LaCrOSe (space group P4/nmm)
functional: r2SCAN meta-GGA
ΔHf: -2.2 eV per atom

Be7SiN6 (space group Pm)
functional: DFT (PBE)
ΔHf: -1.0 eV per atom

KBiTe2 (potassium bismuth telluride) (space group R-3m)
functional: r2SCAN+rVV10
ΔHf: -0.7 eV per atom

ordered Rb0.75K1.25S (space group P-43m)
functional: r2SCAN meta-GGA
ΔHf: -1.2 eV per atom

AlCr(BO3)2 (space group R-3)
functional: r2SCAN+U
ΔHf: -2.8 eV per atom

YCuOSe (space group R-3m)
functional: r2SCAN+rVV10
ΔHf: -2.2 eV per atom

MnCuBe2 (space group Fm-3m)
functional: r2SCAN meta-GGA
ΔHf: -0.1 eV per atom

LaAuO (space group Pnma)
functional: r2SCAN+rVV10
ΔHf: -2.2 eV per atom

Ru-Zr-In compound Ru2ZrIn (space group Fm-3m)
functional: DFT (PBEsol)
ΔHf: -0.4 eV per atom

K5Mo3Re8O31 (potassium molybdenum rhenium oxide) (space group Amm2)
functional: r2SCAN meta-GGA
ΔHf: -1.9 eV per atom

SrLuGaO4 (space group Pnma)
functional: r2SCAN meta-GGA
ΔHf: -3.0 eV per atom

CuCrF6 (copper chromium fluoride) (space group R-3)
functional: r2SCAN+U
ΔHf: -2.4 eV per atom

Pa3U (space group I4/mmm)
functional: DFT (PBE)
ΔHf: 0.1 eV per atom

EuRe2B6 (space group Immm)
functional: r2SCAN meta-GGA
ΔHf: -0.4 eV per atom

Bi2CoFeO6 (bismuth cobalt iron oxide) (space group Cm)
functional: r2SCAN+U
ΔHf: -1.4 eV per atom

SrSnXe2F6 (space group Fm-3m)
functional: r2SCAN meta-GGA
ΔHf: -2.6 eV per atom

RuCl2F2 (space group R-3)
functional: DFT (PBE)
ΔHf: -1.1 eV per atom

Hf3SnN (hafnium tin nitride) (space group Cmcm)
functional: r2SCAN meta-GGA
ΔHf: -1.0 eV per atom

Ba2Ca2As2O (space group I4/mmm)
functional: r2SCAN+rVV10
ΔHf: -2.0 eV per atom

Cr-Al compound CrAl2 (space group I4/mmm)
functional: r2SCAN meta-GGA
ΔHf: -0.1 eV per atom

C5H3NCl4 (space group P1), NSP calculation
functional: r2SCAN+D4
ΔHf: -0.1 eV per atom

BaMoRe2As3 (barium molybdenum rhenium arsenide) (space group Pm)
functional: DFT (PBE)
ΔHf: -0.5 eV per atom

BaCu2Si2 (barium copper silicide) (space group I4/mmm)
functional: r2SCAN meta-GGA
ΔHf: -0.3 eV per atom

NaMoO2 (space group R-3m)
functional: r2SCAN meta-GGA
ΔHf: -1.8 eV per atom